DFT results

bare Pd(111), Br atom (bonded to 3 Pd of the surface) of reacted HBr (split into Br (on Pd) and H (on Pd)), coverage 0.95 per nm² / r2SCAN ΔSCF on r2SCAN+rVV10 geometries (remark: not checked against measurements; other products may be lower) / Br 3d5/2 BE shift (after adding the work function of the surface without adsorbates, reference: Br attached to H in HBr vapor) -3.52 eV / Br 3d5/2 BE shift, initial-state part (adsorbate-free surface WF added, reference: Br bonded to H in gas-phase HBr) 0.78 eV / Br 3d5/2 BE shift due to final-state effects, referenced to Br bound to H in HBr vapor (WF of the adsorbate-free surface added to the BE) -4.30 eV
gaseous tantalum pentabromide (TaBr5), Br atom (bonded to Ta; Br-Ta 2.48 Å; one of 2 alike), isolated molecule / all-electron r2SCAN ΔSCF on r2SCAN+rVV10 geometries (remark: its lab check passed, but lacked some of these elements) / Br 3d5/2 core-level shift (CLS) from the line of Br bound to H in gas-phase HBr -1.74 eV